{"compound": "polar orthorhombic (Pca21) Hf₀.₅Zr₀.₅O₂", "system": "(101) film, biaxial strain ε = 0%, one quasi-random cation arrangement in a Hf₁₆Zr₁₆O₆₄ cell", "method": "r²SCAN+rVV10", "Hf effective coordination number": 6.8, "average length of bonds to Hf [Å]": 2.133, "Zr effective coordination number": 6.8, "average length of bonds to Zr [Å]": 2.145, "O effective coordination number": 3.4, "average length of bonds to O [Å]": 2.138}
{"compound": "monoclinic (P21/c) HfO2", "system": "clamped to the polar phase's (011) plane at +1% biaxial strain, in its own lowest orientation", "method": "r²SCAN+rVV10", "Hf effective coordination number": 6.4, "average length of bonds to Hf [Å]": 2.116, "O effective coordination number": 3.3, "average length of bonds to O [Å]": 2.116}